VReS3Te (P3m1) / DFT (LDA) / computed electronic band gap 0.00 eV